Simulation summary

Formula  Symmetry  Case  Theory  Remark  Result
the aqueous conversion of [Sn(C2H4O7P2)(H2O)2]²⁻ (distorted seesaw, singlet, ligand bound by 2 phosphoryl O, protonated at alcohol O) to [Sn(C2H4O7P2)]²⁻ (trigonal pyramidal, singlet, ligand bound by 1 alcohol O and 2 phosphoryl O, protonated at phosphoryl O)  -  balanced by liquid water; ligand, in any protonation state: 1-hydroxyethane-1,1-diphosphonate  ωB97M-V/SMD//B3LYP-D4 with no outer waters  not checked against measurements  standard Gibbs free energy change at 25 °C -15.9 kJ mol⁻¹
monolayer WSe2 with an adsorbed Sn_6 cluster  -  most favorable adsorption geometry found, cluster unreacted with the surface  PBEsol  the same calculation in r2SCAN+rVV10 missed its lab check; the program warned about an electronic state  average energy per atom needed to remove all atoms of the cluster from the surface to vacuum as free atoms 2.96 eV
BHCl on Mo(110)  -  -  rev-vdW-DF2  -  shortest B-Mo distance (adsorbate B, surface Mo) 2.13 angstrom; shortest H-Mo distance (adsorbate H, surface Mo) 1.95 angstrom; shortest Cl-Mo distance (adsorbate Cl, surface Mo) 2.75 angstrom; r(B–H) within the adsorbate 1.28 angstrom; r(B–Cl) within the adsorbate 1.82 angstrom
wurtzite ZnO with Mg on 25% of the cation sites, with the dopants filling whole columns along c  -  stress-free, Zn36Mg12O48 cell, lowest unconstrained path found for polarization reversal in 48 formula units  HSE06 on r²SCAN+rVV10 geometries  not checked against measurements  transition-state energy for polarization switching, relative to the initial polar state 51.9 meV per formula unit
argutite (GeO2)  -  N_O–H_i pair, charge +1, spin 1/2, about Cs symmetry, nucleus: Ge with 5 O at 1.87 to 1.89 Å and 1 N at 1.95 Å, 1.95 Å from the atom with the most spin  DD-PBE0 on HSE06 geometries  the isotropic part lacks core polarization  isotropic component of the germanium-73 hyperfine tensor 13.6 MHz; ⁷³Ge anisotropic hf coupling A_aniso (A∥ = A_iso + 2A_aniso) 0.42 MHz
lone molybdenum atom on a free-standing one-layer GaS membrane with one missing S atom in the top face  -  at the lowest-energy site  r²SCAN+rVV10  -  atom height above the monolayer mid-plane 0.10 angstrom; net Bader charge of Mo 0.17 e; Hirshfeld spin population of Mo, N↑ − N↓ 1.28 μ_B; net spin magnetization 2 μ_B; distance of closest approach between Mo and Ga atoms 2.45 angstrom; distance of closest approach between Mo and S atoms 2.61 angstrom
bare W(110) slab  -  SiH3(NSi2H6) adsorbed, 1.13 nm² supercell, gas pressure 10 Pa  transition-state theory on rev-vdW-DF2//r²SCAN+rVV10  this method missed its lab check on desorption  log10(θ) at adsorption-desorption equilibrium for the intact molecule, 250 °C, reactions ignored 0.0
N-segregated W(001)/TiN(001) coincidence interface  -  solute coverage 1 atom per 0.80 nm², 8:9 coincidence cell, 45° rotation, TiN strained -0.2% and -0.2%  RPBE  the same calculation in r2SCAN missed its lab check; an idealized interface, with no sites tried inside the TiN  change in ideal work of separation per segregant atom, Rice-Wang thermodynamic model, segregant on the TiN fracture surface (negative if embrittling) 2.74 eV
hydroxylated α-Al2O3(0001) (15.3 bridging OH/nm²)  -  band of the antisymmetric deformation of CH3 bonded to C (mixed with the antisymmetric deformation of CH3 bonded to O; 4 modes per cell) at the reacting site after the step O-H* + Hf(MeCp)2Me(OMe) → O-Hf(MeCp)2(OMe)* + CH4, computational cell 1.4 nm² in area  r²SCAN+rVV10  such values missed their lab check in r2SCAN+rVV10; the product may have lower forms  intensity-weighted ⟨ν̃_harm⟩ 1479 cm^-1; ω_harm (D in place of H) 1061 cm^-1
BeO  P63mc  I3 stacking fault, also called T2, on the (0001) plane  LDA on r²SCAN geometries  not checked against measurements  planar fault energy 61.9 mJ/m²
Sb adatom defect in free-standing monolayer MoSe2 (2H phase)  -  -  r²SCAN+rVV10  not checked against measurements  binding energy of the free neutral atom to the sheet (positive if bound) 0.29 eV
L12 LaSn3  Pm-3m  -  PBEsol  not checked against measurements; the lattice has imaginary phonons at 295 K in one or more functionals  ballistic conductance per unit area across the (001) plane 0.815 ×10¹⁵ S/m²; ballistic conductance per unit area across the (110) plane 0.797 ×10¹⁵ S/m²; ballistic conductance per unit area across the (111) plane 0.794 ×10¹⁵ S/m²; direction-averaged specific Sharvin conductance 0.807 ×10¹⁵ S/m²
amorphous InGaZnO4 of low density (4.75 g/cm³)  -  In atom (bonded to 5 O at 2.01 to 2.35 Å), defect-free, quenched sample 2  HSE06 on r²SCAN geometries  such values missed their lab check, which had only other elements; a learned potential made the glass  ¹¹⁵In nuclear quadrupole coupling constant (C_Q) -203 MHz
gas-phase reaction ZrF3(OH) → ZrF2(OH) + F  -  -  CCSD(T)//PBE0-D3(BJ)  not checked against measurements  BDE at 298 K 648.9 kJ mol⁻¹
alpha-quartz SiO2  P3221  Zn on Si's site, net spin 0 μB at charge 0 and 1 μB at charge -1  HISS  a lower electronic state was found; one vibration describes it poorly; such values missed their lab check  HR factor, q = 0, starting at the q = -1 geometry 57; effective vibrational energy ħΩ of the charge 0 state along the 0/-1 configuration coordinate 54 meV; HR factor, q = -1, starting at the q = 0 geometry 300; effective vibrational energy ħΩ of the charge -1 state along the 0/-1 configuration coordinate 18 meV
zinc blende Ge0.5Si0.5  -  Ru_Ge, ordered structure, neutral charge state, defect concentration 1×10²⁰ cm⁻³  HSE06 (partly with r²SCAN force constants) + T-matrix and Boltzmann transport  the same calculation in r2SCAN missed its lab check; from a small supercell, whose images affect the defect strongly; the real, disordered material conducts heat much less well  ⟨τph-def⁻¹⟩ at 0.5 THz 0.0057 ns⁻¹; ⟨τph-def⁻¹⟩ at 1 THz 0.090 ns⁻¹; ⟨τph-def⁻¹⟩ at 1.5 THz 0.48 ns⁻¹; ⟨τph-def⁻¹⟩ at 2 THz 2.4 ns⁻¹; ⟨τph-def⁻¹⟩ at 3 THz 64 ns⁻¹; ⟨τph-def⁻¹⟩ at 4 THz 42 ns⁻¹
gaseous SiHFBr⁻  -  singlet, anion of: bromofluorosilyl radical  ωB97X-D3(BJ)  -  interatomic distance d(Si-H) 1.541 angstrom; interatomic distance d(Si-F) 1.675 angstrom; interatomic distance d(Si-Br) 2.427 angstrom; bromine–silicon–fluorine angle 98 degrees; bromine–silicon–hydrogen angle 91 degrees; fluorine–silicon–hydrogen angle 96 degrees
Σ41 (443)[1-10] symmetric tilt grain boundary in diamond-cubic Si  -  -  r2SCAN  not checked against measurements  separation energy per unit area with respect to the crystal's relaxed free surfaces 2.74 J/m2; energy per unit area to cleave the defect-free crystal along the boundary planes 3.22 J/m2
gaseous MoO(OH)2⁺  -  doublet, cation of: dihydroxooxomolybdenum  ωB97X-D3(BJ)  -  Hirshfeld charge of the molybdenum atom 1.20 e; Hirshfeld charge q of the O atom bonded only to the central Mo -0.20 e; Hirshfeld q(OH) per ligand 0.00 e; unpaired spin population on molybdenum from Hirshfeld analysis 0.93; Hirshfeld spin density on the terminal O of the central Mo atom 0.01; Hirshfeld spin population on each OH ligand 0.03
a-SiBCN (8 at.% H, Si28B24N54C8H10 supercell)  -  reaction B-C + H2O → B-OH + H-C of one molecule with one B-C bond, at one 1.55 Å bond picked as typical, with the attacked B bonded to 2 N and 1 C, and the leaving C to 2 B and 2 Si at angles of 99°, 111° and 118° to the bond, at the transition state  r²SCAN+rVV10  the glass is a bond-switching model  imag. freq. (rest of host fixed) 1054 cm^-1; leaving-group distance d(B–C_lg) at the attacked B 1.84 angstrom; r(B_attacked–O_molecule) 1.55 angstrom; d(O_molecule–H_transferred) 1.35 angstrom; distance between the leaving C and the transferred H 1.31 angstrom
Al0.83Sc0.17N:Lu (2.08 cat%), layered hexagonal structure with the layers fixed flat  -  fully relaxed Al39Sc8LuN48 supercell, one special quasi-random structure  r2SCAN  not checked against measurements  energy above the wurtzite phase 152.9 meV per formula unit
hfac ligand transfer from SiHOC(CF3)(CHC(CF3)(O))* to the Rh(211) surface to give SiH*  -  hfac: hexafluoroacetylacetonate  RPBE//rev-vdW-DF2  a lower path, on which other bonds change too, may exist; the saddle is mainly another motion than the bond's breaking  activation barrier relative to the adsorbed reactant 1.52 eV
free-standing (100) slab of polar orthorhombic (Pca21) Hf0.5Zr0.5O2 with 6 cation layers  -  P ∥ c, alternating Hf/Zr planes, 3 H2O(ads)/26 Å² on each face  r²SCAN+rVV10  not checked against measurements  effective coordination number (ECoN) of cation layer 1 from the positive polar face 6.6; effective coordination number (ECoN) of cation layer 2 from the positive polar face 6.7; effective coordination number (ECoN) of cation layer 3 from the positive polar face 6.8; effective coordination number (ECoN) of cation layer 4 from the positive polar face 6.8; effective coordination number (ECoN) of cation layer 5 from the positive polar face 6.8; effective coordination number (ECoN) of cation layer 6 from the positive polar face 6.8
orthorhombic Pca2_1 Hf0.5Zr0.5O2 doped with Si on 3.12% of the cation sites, with uncompensated vacancies on 3.12% of the O sites  -  fully relaxed (zero stress), one Zr16Hf15SiO62 SQS realization, single ferroelectric domain, Voigt axes 1 ∥ long lattice vector and 3 ∥ P counted from fluorite  r²SCAN+rVV10  not checked against measurements  elastic stiffness C44 86 GPa; elastic stiffness C55 90 GPa; elastic stiffness C66 116 GPa